First-principles data

formula & symmetry & case & measured & theory & remark & surface energy γ [J/m²] \\
\hline
In$_{4}$GaAlN$_{6}$ & Cm & (010)-oriented surface, slab thickness = 15.3 Å & - & MACE-MPA-0 (machine-learned potential) & - & 1.43 \\
WMoSi$_{4}$ & C2/m & (100)-oriented surface, slab thickness = 3.9 Å & - & SevenNet-0 (machine-learned potential) & - & 1.55 \\
chalcopyrite copper aluminum disulfide & I$\bar{4}$2d & (110)-oriented surface, slab thickness = 7.6 Å & - & GGA-PBE & - & 0.50 \\
rock-salt germanium telluride & - & (100)-oriented surface, slab thickness = 6.0 Å & - & r²SCAN & doubtful: it includes the strain energy of another functional's geometry & 0.11 \\
InGaAsP & P3m1 & (11$\bar{2}$0)-oriented surface, slab thickness = 6.2 Å & - & PET-MAD-S 1.6 (machine-learned potential) & - & 0.65 \\
tetragonal gamma-lithium aluminate & - & (001)-oriented surface, slab thickness = 9.4 Å & - & GGA-PBE & - & 1.54 \\
NaNdS$_{2}$ & R$\bar{3}$m & (11$\bar{2}$0)-oriented surface, slab thickness = 4.1 Å & - & r²SCAN & doubtful: it includes the strain energy of another functional's geometry & 0.71 \\
Si$_{2}$CGe & Cm & (010)-oriented surface, slab thickness = 8.6 Å & - & GGA-PBE & - & 0.92 \\
211 MAX phase Nb$_{2}$AlC & - & (10$\bar{1}$0)-oriented surface, slab thickness = 8.1 Å & - & r²SCAN & doubtful: it includes the strain energy of another functional's geometry & 2.93 \\
AlW2 & Fmmm & (001) surface, 6.5 Å film & - & GGA-PBE & doubtful: it includes the strain energy of another functional's geometry & 3.52 \\
wurtzite indium antimonide & - & (11$\bar{2}$0)-oriented surface, slab thickness = 7.0 Å & - & PW91 & doubtful: it includes the strain energy of another functional's geometry & 0.36 \\
Nb4Ta2C3 & C2/m & (100) surface, 8.1 Å film & - & AM05 & doubtful: it includes the strain energy of another functional's geometry & 3.88 \\
stishovite (silica) & - & (100)-oriented surface, slab thickness = 6.3 Å & SiO2 (phase not stated): mean surface energy 0.3 J/m² & WC & doubtful: it includes the strain energy of another functional's geometry & 1.44 \\
Ga2PAs & R3m & (11-20) surface, 5.8 Å film & - & PET-OMat-S (machine-learned potential) & - & 0.66 \\
yttrium dodecaboride & Fm$\bar{3}$m & (001)-oriented surface, slab thickness = 3.7 Å & - & LDA & doubtful: it includes the strain energy of another functional's geometry & 3.87 \\
cobalt aluminide & R$\bar{3}$m & (11$\bar{2}$0)-oriented surface, slab thickness = 5.4 Å & - & GGA-PBEsol & - & 2.07 \\